DFT results

bare Cu(111), surface Cu atom (bonded to 9 Cu, and to F of the adsorbate; level with the adsorbate-free surface's top heavy atom; one of 6 alike) beside reacted XeF2 (split into Xe (with no bond to the surface) and 2 × F (on Cu)), coverage 1.14 per nm² / r2SCAN+rVV10 (remark: other products may be lower) / shortest Cu–Cu bond length 2.46 angstrom / largest bond length d(Cu–Cu) 2.65 angstrom / substrate–adsorbate bond distance d(Cu–F) 2.05 angstrom
hydroxylated monoclinic ZrO2(-111) surface (4.5 bridging OH/nm²), C atom (in C3H7Cl2Si; bonded to 3 H and C) of reacted Si(nPr)Cl3 (split into C3H7Cl2Si (on O and Zr) and Cl (on Zr)), coverage 0.75 per nm² / r2SCAN on r2SCAN+rVV10 geometries (remark: other products may be lower) / ground-state Bader charge of C 0.05 e / Bader charge on core-ionised C, counting the hole's positive charge -1.08 e / Bader electron gain ΔN of the adsorbate in response to core ionization (overestimates the transferred charge) 0.12
pristine β-Si3N4(0001), C atom (in C4H11NSi; bonded to 2 H and Si, and to Si of the surface) of reacted SiMe3(NMe2) (split into C4H11NSi (on N and Si), H (on N) and CH3 (on Si)), coverage 0.67 per nm² / PBEsol ΔSCF on r2SCAN+rVV10 geometries (remark: not checked against measurements; the surface is metastable, as it has a lower form; other products may be lower) / ΔE_B(C 1s) relative to C bound to one Si and 3 H in gaseous (CH3)3SiN(CH3)2 -0.08 eV
gas-phase reaction Mo(MeCp)(CO)(NO) + HOSiH2OSiH2OH → MoH(OSiH2OSiH2OH)(MeCp)(CO)(NO), second reactant: a molecular model of a pair of neighbouring silanols; surface modeled: silica / PW6B95-D3(BJ)//ωB97X-D3(BJ) (remark: not checked against measurements; a proton relay through the neighboring OH wasn't searched, and can be far lower) / ΔH‡ (298 K, singlet path, vs. separated reactants) -41.4 kJ/mol
α-cristobalite SiO2(101) with 4.9 single silanols per nm², reaction O-SiMe3* + NH3 → O-H* + SiMe3(NH2) (inhibitor's displacement; following O-H* + SiMe3(NMe2) → O-SiMe3* + HNMe2; the grafted Si is bonded to one O of the surface), 1.63 nm² cell / rev-vdW-DF2//r2SCAN+rVV10 (remark: not checked against measurements) / energy of adsorption before reaction, with negative values for bound states -0.69 eV / overall reaction energy, from separated reactants to separated products 1.00 eV / energy of the adsorbed products relative to the separated reactants, before desorption 0.19 eV / energy cost of desorbing the gaseous product from the surface 0.81 eV
Pt2Ga (Pmma), r2SCAN structure, axes b < c < a / LAK + Boltzmann transport with a constant mean free path (remark: not checked against measurements) / orbital magnetoresistance with the field perpendicular to the current (three-axis average, field × mean free path = 100 T nm) 2.7 % / orbital magnetoresistance with the field perpendicular to the current (three-axis average, field × mean free path = 1000 T nm) 74 % / longitudinal orbital magnetoresistance Δρ/ρ at Bℓ = 100 T nm, averaged over three axes 0.91 % / longitudinal orbital magnetoresistance Δρ/ρ at Bℓ = 1000 T nm, averaged over three axes 10 %
monoclinic HfO2, Na at the Hf position, net spin 3 μB at charge +2 and 2 μB at charge +1 / HISS + one-dimensional multiphonon theory with HSE06 coupling (remark: the spin is unsure; the same atoms are lower as another defect; the host also self-traps holes; from an extrapolated curve; such values missed their lab check badly, and real capture can be far faster) / σ_p (direct multiphonon, 300 K, q = +1) 2e-17 cm²
polar dissociation of an isolated BrF3 molecule to BrF2⁺ and F⁻ by electron impact / B2GP-PLYP-D3(BJ)//ωB97X-D3(BJ) (remark: not checked against measurements) / 0 K thermochemical limit for the reaction 9.48 eV
α-Al2O3, H–vacancy defect pair (H_i–Vac_Al), charge -1, spin 1/2, about C1 symmetry, nucleus: Al with 6 O at 1.82 to 1.98 Å, 1.93 Å from the atom with the most spin / r2SCAN on HSE06 geometries (remark: the isotropic part lacks core polarization) / isotropic component of the aluminum-27 hyperfine interaction -19.9 MHz / ²⁷Al anisotropic hyperfine constant b (A∥ = a + 2b) 0.89 MHz
amorphous InGaZnO4 (cooled at 270 K/ps), O atom (bonded to 1 In and 2 Ga; 2.96 Å from the defect) at an O vacancy holding one H (charge +1; as H on metal; the missing O was bonded to 2 In, 1 Ga and 1 Zn; nearest metals Ga at 1.8 Å, Zn at 2.2 Å, In at 2.6 Å, In at 2.8 Å and Ga at 3.3 Å) / r2SCAN meta-GGA (remark: not checked against measurements; a learned potential made the glass; without the cell's charged background, about 0.2 eV higher per unit of positive charge; with the core hole its sign may differ) / ΔE_B(O 1s, initial state) with respect to the pristine-film O average 0.48 eV / defect-induced initial-state shift in the O 1s binding energy of the same atom -0.07 eV
gaseous S(OH)(OEt), name: ethoxo(hydroxo)sulfur / binary-encounter-Bethe (BEB) theory on Hartree-Fock orbitals with an ωB97M-V threshold (remark: not checked against measurements) / total electron-impact ionization cross section Q_ion(10 eV) 0.202 Å² / total electron-impact ionization cross section Q_ion(12 eV) 0.568 Å² / total electron-impact ionization cross section Q_ion(15 eV) 1.36 Å² / total electron-impact ionization cross section Q_ion(20 eV) 3.51 Å² / total electron-impact ionization cross section Q_ion(30 eV) 7.17 Å² / total electron-impact ionization cross section Q_ion(50 eV) 10.5 Å²
first-order saddle point on the gas-phase ligand-exchange pathway from Al(CH3)2Cl + Si2H6 to AlH(CH3)Cl + CH3SiH2SiH3, singlet path / ωB97X-D3(BJ) / Si-C distance (forming bond) 2.26 angstrom / forming-bond Si-C Mayer BO 0.53
bare Mo(110), reaction FC6H4NH2 → C6H5FN* + H* (by C-H scission), 1.12 nm² cell / RPBE//r2SCAN+rVV10 (remark: r2SCAN+rVV10 missed its lab check on barriers) / energy barrier with respect to the adsorbed state 0.91 eV / E_TS − E(separated reactants) -0.16 eV
the gas-phase dissociative electron attachment e⁻ + GeMe3F → GeMe3 + F⁻ / ωB97M-V//ωB97X-D3(BJ) (remark: not checked against measurements) / 0 K thermochemical limit for the reaction 2.43 eV
reaction RuCp2* → Ru(cyclo[CCHCHCHCH])(Cp)* + H* on Ru(0001) precovered with 1.9 (Cp) per nm², 1.59 nm² cell / RPBE//rev-vdW-DF2 (remark: it binds differently on the clean surface) / ΔΔE_TS (covered − clean, each vs. gas phase) 0.51 eV
amorphous In-Ga-Zn-O (In:Ga:Zn = 3:1:1), In atom (neighbours O at 2.06, 2.13, 2.14, 2.16 and 2.31 Å; nearest metal Zn at 3.05 Å; 4.32 Å from the defect) at an O vacancy (charge +1; the missing O was bonded to 2 In and 2 Zn; nearest metals Zn at 1.7 Å, In at 2.1 Å, Zn at 2.3 Å, In at 2.4 Å and In at 3.8 Å) / r2SCAN meta-GGA (remark: a learned potential made the glass; it may ionize in a larger cell; this form is never the stable one in HSE06) / l = 0 component of the spin population in the atom's PAW augmentation sphere 0.004 electrons / p-electron spin moment of the atom within its PAW sphere 0.002 electrons / atomic d spin population ρ_d within the PAW radius 0.001 electrons
gas-phase dissociative electron attachment e⁻ + CH2C≡CH → C2H + CH2⁻, parent molecule: propargyl radical / B2GP-PLYP-D3(BJ)//ωB97X-D3(BJ) (remark: not checked against measurements) / 0 K thermochemical limit for the reaction 5.78 eV
oxidative addition RhCl(PF3)2(g) + NH3(g) → RhH(NH2)Cl(PF3)2(g) / r2SCAN-D4//ωB97X-D3(BJ) (remark: the same calculation in ωB97M-V missed its lab check on activation energies) / ΔH‡ (298 K, singlet path, vs. separated reactants) 22.1 kJ/mol
H/Si(100)-(2×1) at one H per dimer atom, reaction Si-H* + SiMe3(NMe2) → Si-NMe2* + SiHMe3 (SiMe3(NMe2) = (dimethylamino)trimethylsilane), 1.18 nm² cell, gas at 10 Pa / transition-state theory on ωB97M-V//r2SCAN+rVV10 (remark: r2SCAN+rVV10 missed its lab check on sticking probabilities; with estimated vibrations) / log10(k/s⁻¹) from the adsorbed state at 250 °C -3.9
transition state of the gas-phase silylation Ir(EtCp)(cod) + SiH4 → Ir(SiH3)(cod) + EtCpH, singlet path, step 2 of 2; EtCpH: 1-ethylcyclopentadiene, cod: 1,5-cyclooctadiene / ωB97X-D3(BJ) / length of the Ir–C bond that is cleaved in the reaction 2.09 angstrom / bond order (Mayer) of the Ir–C bond broken on going from reactants to products 1.62 / length of the H–Si bond that is cleaved in the reaction 2.61 angstrom / bond order (Mayer) of the H–Si bond broken on going from reactants to products 0.10 / separation of the iridium and silicon atoms between which the reaction forms a bond 2.40 angstrom / Mayer bond order of the Ir–Si bond formed in the reaction 0.83
WSi2 (#139), C11b structure, in shear on (001) along [110], other stresses relaxed / DFT (PBEsol) / Cauchy shear stress at 21% shear strain 34.6 GPa / Cauchy shear stress at 24.5% shear strain 36.7 GPa / Cauchy shear stress at 28% shear strain 37.3 GPa / Cauchy shear stress at 29.8% shear strain 36.7 GPa / Cauchy shear stress at 31.5% shear strain 35.7 GPa
reaction Sc(Me-amd)Cp2(g) + 2 [AlI3]2(g) + 5 H2(g) → Al3Sc(s) + AlCp(g) + CpH(g) + CH3NCCH2(g) + HCN(g) + 12 HI(g), Me-amd: N,N'-dimethylacetamidinate / rev-vdW-DF2 (remark: this method missed its lab check, putting depositions too far uphill) / reaction energy (electronic) 19.56 eV / Δ_rG at 200 °C, p_i = 1 bar for every gas 12.91 eV / Δ_rG at 300 °C, p_i = 1 bar for every gas 11.72 eV / Δ_rG at 400 °C, p_i = 1 bar for every gas 10.53 eV
diamond (C), substitutional O, charge -1, 1 unpaired electron, no free-carrier scattering, 1e20 defects/cm³, 300 K, relaxation-time approximation / PBEsol (partly with r2SCAN force constants) + T-matrix and Boltzmann transport (remark: the same calculation in r2SCAN missed its lab check on dopants that give free carriers; leaves out scattering by the defect's spin or reorientation; rough, as its spin state depends on the k-points) / frequency below which phonons contribute 50% of κ_L 5.3 THz / phonon MFP Λ at κ_cum/κ_L = 50% 1900 nm
wurtzite AlN (P63mc), interstitial H next to interstitial N, charge -1, spin 1/2, about Cs symmetry, nucleus: N with 4 Al at 1.76 to 1.94 Å and 1 N at 2.00 Å, part of the defect and with the most spin / HSE06 hybrid DFT (remark: this charge is never the stable one) / principal component of A(¹⁴N) with the smallest absolute value -1.54 MHz / intermediate-magnitude principal value of the ¹⁴N hyperfine tensor -2.13 MHz / largest-magnitude principal component of the nitrogen-14 hyperfine interaction 95.4 MHz / core spin-polarisation contribution to the ¹⁴N Fermi contact term -33.0 MHz